Computed values

KGd4H3Br8 (space group P21/m) | r2SCAN | calculated density 5.18 g/cm^3 | formation energy ΔEcp relative to the most competing phases 49 meV atom⁻¹ | cohesive energy Ec 3.87 eV/atom
ZnMn2WO6 (space group R3) | r²SCAN+U+rVV10 | calculated density 6.75 g/cm^3 | formation energy ΔEcp relative to the most competing phases 30 meV atom⁻¹
V16Zn3Sn5 (space group P4/mmm) | r2SCAN | calculated density 7.17 g/cm^3 | formation energy ΔEcp relative to the most competing phases 78 meV atom⁻¹ | cohesive energy Ec 4.04 eV/atom | Fermi-level density of states 0.88 per eV per atom
Zn2MnSnO6 (space group Imma) | r²SCAN+U+rVV10 | calculated density 5.88 g/cm^3 | formation energy ΔEcp relative to the most competing phases 54 meV atom⁻¹
SrIn2WTe6 (space group P1) | r2SCAN | calculated density 5.99 g/cm^3 | formation energy ΔEcp relative to the most competing phases 65 meV atom⁻¹ | cohesive energy Ec 3.43 eV/atom | Fermi-level density of states 0.13 per eV per atom
Co2F7 (space group C2/c) | r²SCAN+U | calculated density 3.79 g/cm^3 | formation energy ΔEcp relative to the most competing phases 58 meV atom⁻¹ | Fermi-level density of states 0.19 per eV per atom
ordered ScSn0.5Si0.5Se3 (space group P-1) | r²SCAN+rVV10 | calculated density 4.35 g/cm^3 | formation energy ΔEcp relative to the most competing phases 16 meV atom⁻¹ | cohesive energy Ec 4.51 eV/atom
ScMg2Si2 (space group P6_3/mmc) | r2SCAN | calculated density 2.03 g/cm^3 | formation energy ΔEcp relative to the most competing phases 316 meV atom⁻¹ | cohesive energy Ec 3.51 eV/atom | Fermi-level density of states 0.09 per eV per atom
Y4GaN5 (space group P2/m) | r2SCAN | calculated density 5.78 g/cm^3 | formation energy ΔEcp relative to the most competing phases 118 meV atom⁻¹ | cohesive energy Ec 5.91 eV/atom
Cr2S3 (space group R-3c) | r2SCAN | calculated density 3.89 g/cm^3 | cohesive energy Ec 4.20 eV/atom [lab value: Cr2S3 (phase not stated): density 3.77 g/cm³ (292 K), cohesive energy 4.05 eV per atom (heats of formation)]
AlF (space group P3) | r2SCAN | calculated density 2.97 g/cm^3 | formation energy ΔEcp relative to the most competing phases 50 meV atom⁻¹ | cohesive energy Ec 4.76 eV/atom | Fermi-level density of states 0.12 per eV per atom
PdTa2O7 (space group P2_1/c) | r²SCAN+rVV10 | calculated density 8.45 g/cm^3 | formation energy ΔEcp relative to the most competing phases 118 meV atom⁻¹ | cohesive energy Ec 6.33 eV/atom
CoInIrS4 (space group I-42d) | r²SCAN+rVV10 | calculated density 6.23 g/cm^3 | formation energy ΔEcp relative to the most competing phases 11 meV atom⁻¹ | cohesive energy Ec 4.53 eV/atom
Lu2In3P5 (space group Pm) | r²SCAN+rVV10 | calculated density 6.00 g/cm^3 | formation energy ΔEcp relative to the most competing phases 50 meV atom⁻¹ | cohesive energy Ec 4.37 eV/atom | Fermi-level density of states 0.03 per eV per atom
Ba2LaSnTe2 (space group P-3m1) | r2SCAN | calculated density 5.33 g/cm^3 | formation energy ΔEcp relative to the most competing phases 269 meV atom⁻¹ | cohesive energy Ec 4.09 eV/atom | Fermi-level density of states 0.50 per eV per atom
CoTi2Te5 (space group P-1) | r²SCAN+rVV10 | calculated density 6.66 g/cm^3 | formation energy ΔEcp relative to the most competing phases 64 meV atom⁻¹ | cohesive energy Ec 4.01 eV/atom | Fermi-level density of states 0.39 per eV per atom
Ru3As2 (space group P-1) | r²SCAN+rVV10 | calculated density 9.66 g/cm^3 | formation energy ΔEcp relative to the most competing phases 97 meV atom⁻¹ | cohesive energy Ec 5.42 eV/atom | Fermi-level density of states 0.40 per eV per atom
TbInSiO5 (space group P2_12_12_1) | r2SCAN | calculated density 6.07 g/cm^3 | formation energy ΔEcp relative to the most competing phases 65 meV atom⁻¹
Sc3Sn4B (space group P-1) | r2SCAN | calculated density 6.03 g/cm^3 | formation energy ΔEcp relative to the most competing phases 95 meV atom⁻¹ | cohesive energy Ec 4.43 eV/atom | Fermi-level density of states 0.46 per eV per atom
RuSbTe4 (space group P2/m) | r²SCAN+rVV10 | calculated density 7.40 g/cm^3 | formation energy ΔEcp relative to the most competing phases 52 meV atom⁻¹ | cohesive energy Ec 3.46 eV/atom | Fermi-level density of states 0.34 per eV per atom
Sc2TiSi (space group P4_2/n) | r2SCAN | calculated density 3.51 g/cm^3 | cohesive energy Ec 4.77 eV/atom | Fermi-level density of states 0.882 per eV per atom
Cu2Mo2Te5 (space group P3) | r²SCAN+rVV10 | calculated density 7.45 g/cm^3 | formation energy ΔEcp relative to the most competing phases 40 meV atom⁻¹ | cohesive energy Ec 3.83 eV/atom | Fermi-level density of states 0.13 per eV per atom
ZnScN (space group I4/mmm) | r2SCAN | calculated density 5.02 g/cm^3 | formation energy ΔEcp relative to the most competing phases 287 meV atom⁻¹ | cohesive energy Ec 4.60 eV/atom | Fermi-level density of states 0.13 per eV per atom
ScNi3B (space group Pm-3m) | r2SCAN | calculated density 6.59 g/cm^3 | formation energy ΔEcp relative to the most competing phases 114 meV atom⁻¹ | cohesive energy Ec 5.24 eV/atom | Fermi-level density of states 0.73 per eV per atom